At the r2SCAN+SOC level, MgMo2O4 (Fd-3m) (at 6 GPa) shows a DOS within ~0.4 eV of EF of 0.451 states/eV per atom.
At the DFT-LDA level, MgCdCu4O6 (Pmm2) (remark: doubtful: a missing or small moment may come from starting with too little spin, or none) shows a DOS within ~0.4 eV of EF of 0.317 states/eV per atom.
According to SOGGA11, LaGe5 (Immm) has a DOS within ~0.4 eV of EF of 0.415 states/eV per atom.
At the vdW-DF-C09 level, Sc3Hf (Immm) shows a DOS within ~0.4 eV of EF of 1.578 states/eV per atom.
According to HSE06 hybrid DFT, TiAuAl (Cmcm) has a DOS within ~0.4 eV of EF of 0.539 states/eV per atom.
At the GFN1-xTB (tight binding) level, CaTi2O4 (Cmcm) shows a DOS within ~0.4 eV of EF of 0.847 states/eV per atom.
According to PBEsol+U, CuAg2O (C2/m) has a DOS within ~0.4 eV of EF of 0.272 states/eV per atom.
According to HSE06 hybrid DFT, BaBi5 (C2/m) has a DOS within ~0.4 eV of EF of 0.447 states/eV per atom.
According to r2SCAN meta-GGA, Hf5TiS6 (P-62m) has a DOS within ~0.4 eV of EF of 0.129 states/eV per atom, a maximum zone-centre phonon frequency ω_max of the modelled cell of 360.8 cm-1 and a formation energy referenced to the P-6m2 phases of TiS and HfS of 5.904 meV per atom.
At the SCAN level, ordered WS1.5Se0.5 (Imm2) shows a DOS within ~0.4 eV of EF of 0.393 states/eV per atom.
At the HSE06 hybrid DFT level, ZnPbSb2 (I-42d) shows a DOS within ~0.4 eV of EF of 0.068 states/eV per atom.
According to r2SCAN+D3(BJ), WPtMo2S8 (P-6m2) has a DOS within ~0.4 eV of EF of 0.216 states/eV per atom.
At the r2SCAN meta-GGA level, FeCo3Al2 (P4/mmm) shows a DOS within ~0.4 eV of EF of 0.281 states/eV per atom, a spin polarization P close to the Fermi level of 16.27 % and a maximum site-projected spin moment of 3.048 Bohr magnetons.
At the GGA-PBEsol level, Ba4AlGaTe8 (Pm) shows a DOS within ~0.4 eV of EF of 0.083 states/eV per atom, a Hill shear modulus of 14.44 GPa, a VRH Young's modulus of 37.04 GPa, a maximum zone-centre phonon frequency ω_max of the modelled cell of 334.2 cm-1, a formation energy referenced to the P21/m phases of Ba2AlTe4 and Ba2GaTe4 of 0.020 meV per atom and a ν (Hill average) of 0.282.
At the GGA-PBEsol level, BaCaAu2Ag2 (C2/m) shows a DOS within ~0.4 eV of EF of 0.360 states/eV per atom.
At the GGA-PBEsol level, Pb3GeTe8 (P422) shows a DOS within ~0.4 eV of EF of 0.235 states/eV per atom and a maximum zone-centre phonon frequency ω_max of the modelled cell of 160.4 cm-1.
According to r2SCAN meta-GGA, ZrWSn2S8 (C2/m) has a DOS within ~0.4 eV of EF of 0.358 states/eV per atom.
According to HSE06 hybrid DFT, ordered Ta2Si0.75Ge0.25 (P422) has a DOS within ~0.4 eV of EF of 0.428 states/eV per atom, a Hill shear modulus of 115.6 GPa, a VRH Young's modulus of 297.0 GPa, a C11 of 346.9 GPa, a C12 of 169.8 GPa and a C13 of 176.9 GPa.
At the r2SCAN meta-GGA level, FeN4 (P-1) (remark: doubtful: the average over energy may be far from the value at the Fermi level itself, and can even change the other way) shows a DOS within ~0.4 eV of EF of 0.233 states/eV per atom.
At the HISS level, YLuSbTe (C2/m) shows a DOS within ~0.4 eV of EF of 0.337 states/eV per atom and a formation energy referenced to the R-3m phases of Y2SbTe and Lu2SbTe of -0.665 meV per atom.
At the N12 level, HfZr3Ti2N6 (P-3m1) shows a DOS within ~0.4 eV of EF of 0.366 states/eV per atom.
At the HSE06 hybrid DFT level, Ta2NbWGe2Si6 (I4mm) shows a DOS within ~0.4 eV of EF of 0.222 states/eV per atom.
According to DFT-LDA, Mg3Pt6CoNi2 (C2/m) has a DOS within ~0.4 eV of EF of 0.885 states/eV per atom, a spin polarization P close to the Fermi level of -26.61 % and a maximum site-projected spin moment of 1.674 Bohr magnetons.
According to HISS, ordered In0.5Ga0.5As (P4/nmm) (remark: doubtful) has a DOS within ~0.4 eV of EF of 0.300 states/eV per atom.
According to HSEsol, ordered PtSe1.2Te0.8 (P3m1) (+0.75% uniaxial strain along [11-20]) has a DOS within ~0.4 eV of EF of 0.256 states/eV per atom.
According to r2SCAN+SOC, MgLaAgGe2 (F222) has a DOS within ~0.4 eV of EF of 0.415 states/eV per atom.
According to HSE06 hybrid DFT, TiV3NiZn (I4/mmm) has a DOS within ~0.4 eV of EF of 0.607 states/eV per atom.
At the GGA-PBEsol level, Hf2Zr4Ga3N3 (P1) shows a DOS within ~0.4 eV of EF of 0.367 states/eV per atom, a Hill shear modulus of 102.1 GPa, a VRH Young's modulus of 252.1 GPa, a maximum zone-centre phonon frequency ω_max of the modelled cell of 550.3 cm-1, a formation energy referenced to the R3m phases of Hf2GaN and Zr2GaN of -1.138 meV per atom and a ν (Hill average) of 0.235.
At the r2SCAN meta-GGA level, MgZn3Zr4Rh4 (I4mm) (-0.8% uniaxial strain along [001]) shows a DOS within ~0.4 eV of EF of 0.589 states/eV per atom, an elastic strain energy of 0.425 meV per atom and a σ (uniaxial, tension positive) of -1.090 GPa.
According to rVV10, HfSnS4 (P2/m) has a DOS within ~0.4 eV of EF of 0.161 states/eV per atom and a maximum zone-centre phonon frequency ω_max of the modelled cell of 320.6 cm-1.
At the optB88-vdW level, Ba2SrLa3Ca6 (I4mm) (+3% biaxial strain in the (110) plane) (remark: doubtful: it relaxed to a cell whose proportions differ from the given one's by over 8%) shows a DOS within ~0.4 eV of EF of 1.442 states/eV per atom, an elastic strain energy of 6.427 meV per atom and an average of the two in-plane principal stresses (tension taken as positive) of 0.819 GPa.
According to SOGGA, W3Te4 (P6_3/m) (-3% uniaxial strain along [1-100]) has a DOS within ~0.4 eV of EF of 0.546 states/eV per atom, an elastic strain energy of 7.286 meV per atom and a σ (uniaxial, tension positive) of -3.437 GPa.